Q: What does DFT-PBE give for the (110) surface plane of ordered Mg0.5Cd0.5O in P4/mmm (slab thickness = 6.9 Å)?
A: The surface energy γ is 0.5 J m⁻².